Computed values

r²SCAN run on Nb4SnC2P (10-11) surface (P-6m2, hexagonal), terminated by Nb over C finished: electron work function = 3.52 eV
r²SCAN run on zircon-type TmPO4 (101) surface, terminated by Tm over 2 O (remark: 4f levels left out) finished: E − E_VBM of occupied surface states = 0.40 eV, empty surface state depth below EC = 2.02 eV, direction-averaged surface stress (tensile positive) = 0.8 N/m
r²SCAN with HSE06 band edges run on Ca3B2N4 (Pnnm, orthorhombic), lithium atom occupying a calcium lattice site, Wyckoff position 4g (0.25, 0.24, 0) (remark: further charges may be stable) finished: unpaired-electron count n_unp at a net charge of 0 = 1, unpaired-electron count n_unp at a net charge of -1 = 0.00
r²SCAN+rVV10 with HSE06 band edges run on Hf2TiS6 (C2/m, monoclinic), antisite titanium on the hafnium sublattice, at the defect's most favorable μ limit finished: defect formation energy ΔHD,q (q = +2, EF = EV) = 0.55 eV, defect formation energy ΔHD,q (q = 0, EF = EV) = 0.14 eV, defect formation energy ΔHD,q (q = -1, EF = EV) = 1.48 eV
r²SCAN run on Co2Fe0.75Hf0.25Al (Fm-3m, cubic), random alloy finished: average magnitude of the local Co spin moment (atomic spheres) = 1.17 Bohr magnetons, average magnitude of the local Fe spin moment (atomic spheres) = 2.96 Bohr magnetons, average magnitude of the local Hf spin moment (atomic spheres) = 0.21 Bohr magnetons, average magnitude of the local Al spin moment (atomic spheres) = 0.07 Bohr magnetons
HSE run on BaAu2Se2 (001) surface (I41/amd, tetragonal), terminated by half a plane of Au over Se, from the bulk band edges finished: conduction band minimum below the vacuum level = 2.80 eV
DD-RSH-CAM run on SrCa2P2 (P-3m1, trigonal), native calcium interstitial (remark: further charges may be stable) finished: double donor level (+2/+1) above Ev = 2.43 eV, double donor level (+2/+1) below Ec = 0.25 eV, donor level (+1/0) above Ev = 2.62 eV, donor level (+1/0) below Ec = 0.06 eV
r²SCAN run on MgPd3Al2 (001) surface (P4/mmm, tetragonal), terminated by Pd over Al finished: electron work function = 4.83 eV
HSE run on Mg2TeS (I-42d), (110) surface, ending in Mg over TeS, from the bulk band edges finished: conduction band minimum below the vacuum level = 2.98 eV
DD-RSH-CAM run on YBS3O12 (C2/c), Si on B's site finished: transition level (+1/-1) above Ev = 6.50 eV, transition level (+1/-1) below Ec = 4.10 eV
r²SCAN run on CuAlGeSe4 (110) surface (I-4, tetragonal), terminated by half a plane of AlSe2 over Se, from the bulk band edges finished: ionization energy = 5.90 eV
r²SCAN run on CaCeGeO5 (C2/c) finished: V/N = 14.7 Å^3/atom
r²SCAN+rVV10 run on CsCuBr3 (110) surface (C2221, orthorhombic), terminated by Cs over Br finished: surface formation energy = 0.33 J m-2
r²SCAN+rVV10 with HSE06 band edges run on CdGa4Sb4Se (R3m, rhombohedral), oxygen atom occupying an antimony lattice site, 3a position (0, 0, 0.95), optimal growth conditions for forming this defect finished: E_form (EF at midgap) = 2.78 eV
r²SCAN with HSE06 band edges run on ZnInGaO4 (Cmcm, orthorhombic), silicon atom occupying a gallium lattice site, at the defect's most favorable μ limit finished: defect formation energy ΔHD,q (q = +1, EF = EV) = -2.73 eV, defect formation energy ΔHD,q (q = 0, EF = EV) = -0.01 eV
r²SCAN with HSE06 band edges run on Sr3Al3Ge2SbO14 (P321, trigonal), silicon atom occupying an aluminum lattice site, at the defect's most favorable μ limit finished: defect formation energy ΔHD,q (q = +1, EF = EV) = -2.95 eV, defect formation energy ΔHD,q (q = -1, EF = EV) = 5.98 eV
r²SCAN run on BaYZn3GaO7 (11-20) surface (P63mc, hexagonal), terminated by half a plane of Zn2O4 over BaYZnGaO3, from the bulk band edges finished: conduction band minimum below the vacuum level = 3.30 eV
DD-RSH-CAM run on ZrS2 (P63mc, hexagonal), aluminum atom occupying a zirconium lattice site finished: transition level (+1/-1) above Ev = 0.53 eV, transition level (+1/-1) below Ec = 1.45 eV
HSE run on Zn2Sn2As3P (110) surface (C2, monoclinic), terminated by half a plane of As over Zn, As and Sn, from the bulk band edges finished: ionization energy = 4.71 eV
r²SCAN run on silver subfluoride (Ag2F) (P-3m1, trigonal), dilute Cu solute (remark: it replaces Ag; with a chemical potential of -0.2 eV for the replaced atom) finished: solution energy relative to the elemental solute = 0.18 eV
r²SCAN with HSE06 band edges run on Mg2HgS3 (Fdd2, orthorhombic), antisite magnesium on the mercury sublattice finished: donor level (+1/0) above Ev = 0.10 eV, donor level (+1/0) below Ec = 2.65 eV
r²SCAN run on brownmillerite-type Ca2MnGaO5 (100) surface (Ima2, orthorhombic), terminated by GaO over O finished: electron work function = 3.77 eV
r²SCAN run on thortveitite-type Sc2Ge2O7, neutral oxygen-site vacancy, 2c site (0, 0, 0.5), under O-rich conditions finished: energy of formation with atoms fixed at their unrelaxed positions = 4.59 eV, total magnetic moment change ΔM = 0.0 Bohr magnetons
HSE run on wurtzite GaN (P63mc), C on N's site next to Ge on Ga's site (remark: shallow levels aren't counted) finished: highest charge state in which the defect is stable = 1 e, minimum stable charge = 0 e